DFT results

[r2SCAN] intermetallic BaCa2Rh (Cmcm, orthorhombic): shortest Ca–Rh distance = 2.97 Å, shortest Ba–Rh distance = 3.06 Å
[r2SCAN] TiCuGe2 (titanium copper germanide) (P4/nmm, tetragonal): average Bader volume of Ti = 10.6 Å³, average Bader volume of Cu = 12.6 Å³, average Bader volume of Ge = 18.1 Å³
[r2SCAN] Ag8VS6 (Pmn21): μ_V = 1.03 μ_B
[r2SCAN] intermetallic Ti3MoRh (Cmcm, orthorhombic): electric field gradient (EFG) V_zz at molybdenum nuclei = -1.58 ×10²¹ V/m², EFG asymmetry (Mo) = 0.64, absolute value of eQV_zz/h at the molybdenum nucleus = 0.838 MHz, highest NQR transition frequency for Mo = 0.235 MHz, electric field gradient (EFG) V_zz at rhodium nuclei = 1.13 ×10²¹ V/m², EFG asymmetry (Rh) = 0.60
[r2SCAN] intermetallic Ti2MoNi9 (P4/mmm, tetragonal): CIELAB lightness = 85, CIELAB a* (+ red, − green) = 0.00, CIE b* = -1, CIE 1976 a,b chroma = 1
[r2SCAN] intermetallic Pd2Ga3 (P-3m1, trigonal): interband ε_2 averaged over 800–2500 nm = 20
[r2SCAN+rVV10] Rb3Sm2YTe6 (rubidium samarium yttrium telluride) (C2/m, monoclinic) (remark: 4f levels left out): energy above the ground-state hull = 1 meV per atom, mass density = 5.20 g/cc
[r2SCAN] intermetallic TaFe2Ni (P4/mmm, tetragonal): volume-normalised absorption cross-section of a small spherical particle in water over 400–700 nm = 8.2 μm²/μm³, volume-normalised absorption cross-section of a small spherical particle in water over 700–1350 nm = 3.4 μm²/μm³
[r2SCAN+rVV10] Cs3LaI6 (cesium lanthanum iodide) (P42/m, tetragonal): per-atom electron population of the occupied Cs(5p) states = 6.0, centroid of the occupied Cs 5p PDOS (E_VBM = 0) = -7.18 eV, per-atom electron population of the occupied La(5d) states = 1.8, per-atom electron population of the occupied La(4f) states = 0.2, centroid of the occupied La 4f PDOS (E_VBM = 0) = -0.51 eV, per-atom electron population of the occupied I(5p) states = 5.5
[r2SCAN+rVV10] C11H17Br2N3Zn (P-1, triclinic): per-atom electron population of the occupied N(2p) states = 3.5, centroid of the occupied N 2p PDOS (E_VBM = 0) = -4.39 eV, per-atom electron population of the occupied H(1s) states = 0.7, centroid of the occupied H 1s PDOS (E_VBM = 0) = -5.29 eV, per-atom electron population of the occupied Zn(3d) states = 10, centroid of the occupied Zn 3d PDOS (E_VBM = 0) = -4.89 eV
[r2SCAN+rVV10] Ra3SrS4 (Cmmm): electric field gradient (EFG) V_zz at strontium nuclei = 0.96 ×10²¹ V/m², EFG asymmetry (Sr) = 0.12, absolute value of eQV_zz/h at the strontium nucleus = 7.11 MHz, highest NQR transition frequency for Sr = 1.18 MHz
[r2SCAN] Sc2CAs (P63/mmc, hexagonal): R(450 nm) = 51 %, R(550 nm) = 49 %, R(633 nm) = 47 %, R(650 nm) = 48 %
[r2SCAN] intermetallic La3Pd4Zn7 (C2/m, monoclinic): shortest Pd–Zn distance = 2.56 Å, nearest-neighbour Zn–Zn distance = 2.60 Å, shortest La–Pd distance = 2.93 Å
[r2SCAN] intermetallic TaNbPt14 (P4/mmm, tetragonal): E_form = -0.42 eV/atom
[r2SCAN] La3Cu4In2 (C2/m): CIELAB lightness = 80, CIELAB a* (+ red, − green) = 0.00, CIE b* = 10, CIE 1976 a,b chroma = 10
[r2SCAN+U+rVV10] CdI2-type vanadium diiodide: largest local spin moment inside an integration sphere = 2.69 μ_B